{"compound": "bixbyite dysprosia", "system": "aluminum on the dysprosium site, on the 8a site with 6 O neighbours at a mean 2.28 Å", "method": "DD-RSH-CAM", "remark": "this charge state isn't settled", "minimum Al–O interatomic distance in charge state 0 [Å]": 2.01, "aluminum displacement from the lattice site in the 0 charge state [Å]": 0.00, "minimum Al–O interatomic distance in charge state -1 [Å]": 2.00, "aluminum displacement from the lattice site in the -1 charge state [Å]": 0.00, "minimum Al–O interatomic distance in charge state -2 [Å]": 1.81, "aluminum displacement from the lattice site in the -2 charge state [Å]": 1.25}
{"compound": "baddeleyite-type hafnia", "system": "indium on the hafnium site complexed with an oxygen-site vacancy, charge -1, on the O site with 3 Hf at 2.04 to 2.14 Å, atom: In with 4 O at 2.18 to 2.45 Å, part of the defect", "method": "r2SCAN ΔSCF", "remark": "such values missed their lab check, which had only other elements", "ΔE_B(In 3d) relative to In_Hf (q = -1) [eV]": -0.24, "initial-state term of ΔE_B(In 3d) (reference: In on the Hf site, defect charge -1) [eV]": 0.17, "final-state relaxation contribution to the In 3d BE shift (reference: In on the Hf sublattice at charge -1) [eV]": -0.41}
{"compound": "gas-phase dissociative ionization e⁻ + Rh(MeCp)(CO)2 → Rh(MeCp)(CO) + CO⁺ + 2 e⁻", "method": "B2GP-PLYP-D3(BJ)//ωB97X-D3(BJ)", "remark": "not checked against measurements; a ground state's spin is unsure", "0 K thermochemical limit for the reaction [eV]": 16.50}
{"compound": "reduced-density amorphous InGaZnO₄ (ρ = 5.24 g cm⁻³)", "system": "O atom (bonded to 2 Ga and 1 Zn; 2.65 Å from the defect) at interstitial H (charge -1; as a hydroxyl; nearest metals Zn at 2.5 Å, Ga at 2.5 Å, In at 2.6 Å, In at 2.7 Å and Zn at 3.0 Å)", "method": "DFT (r2SCAN)", "remark": "such values missed their lab check; a learned potential made the glass; metals trap two of the electrons, and in HSE06 such forms are almost never as stable as charge +1; includes a lasting rearrangement of the glass", "¹⁷O quadrupole coupling constant (C_Q) [MHz]": 5.61, "η (EFG)": 0.59}